First-principles data

Within r2SCAN+rVV10, the W(110) surface carrying 7.1 adsorbed fluorine atoms per nm², with no termination before adsorption (0.85 nm² cell) is found to have a number of broken back bonds in the cell of 0.0.

Within r2SCAN+rVV10, the Pt(110) surface carrying 2.3 adsorbed chlorine atoms per nm², with no termination before adsorption (0.87 nm² cell) (remark: its electronic state is in doubt; r2SCAN+rVV10's magnetism here may be an artefact) is found to have a number of broken back bonds in the cell of 0.0.

Within r2SCAN+rVV10, α-cristobalite SiO2(101) with 4.9 F per nm², after adsorbing 4.9 HF per nm² (1.63 nm² cell) (remark: a rebuilt layer, which a real surface needn't reach) is found to have a number of broken back bonds in the cell of 5.

initially bare wurtzite ZnO(10-10), after adsorbing 1.5 HBr per nm² (1.34 nm² cell) was studied in r2SCAN+rVV10, where its number of broken back bonds in the cell equals 0.0.

Within r2SCAN+rVV10, S-covered RuAl(110) at a coverage of 4.0 S atoms/nm², starting from the clean surface (1.00 nm² cell) (remark: r2SCAN+rVV10's magnetism here may be an artefact) is found to have a number of broken back bonds in the cell of 0.0.

Within r2SCAN+rVV10, hydroxylated m-HfO2(001) [7.6 bridging OH nm⁻², 1.9 OH nm⁻² → Cl] (1.05 nm² cell) is found to have a number of broken back bonds in the cell of 0.0.

initially bare Mo(100), after adsorbing 5.1 S per nm² (0.79 nm² cell) was studied in r2SCAN+rVV10 (remark: r2SCAN+rVV10's magnetism here may be an artefact), where its number of broken back bonds in the cell equals 0.0.

Within r2SCAN+rVV10, pristine InP(110) after adsorption of 6.1 HF/nm² (1.47 nm² cell) is found to have a number of broken back bonds in the cell of 0.0.